compound & case & method & remark & average P-In back-bond ICOHP before surface modification (bonds that stay intact, surface P that receives 1 added Br) [eV] & mean ICOHP of the intact P–In back bonds after modification, for surface P bonded to 1 added Br [eV] \\
\hline
Br/InP(110) with 1.4 Br atoms nm⁻² adsorbed on the originally clean surface & 1.47 nm² cell & r2SCAN+rVV10 & from a provisional projection & -4.80 & -4.11 \\